Simulation summary

According to r²SCAN, wurtzite Al0.67Sc0.33N in which Mg replaces 4.17% of the cations and O replaces 4.17% of the anions (stress-free, one quasi-random Al30Sc16Mg2N46O2 cell, uniform polarization reversal through the layered hexagonal structure) has a c-axis spontaneous polarization, half the polarization change on switching of 105.4 μC/cm².